hexagonal Cl6 La1 Y1 in No. 174; PET-OMat-S+D3(BJ) (machine-learned potential) (remark: doubtful: the cell and its end members may not have kept one structure); mixing enthalpy with respect to P63/m LaCl3 and P63/m YCl3: 10.50 meV/atom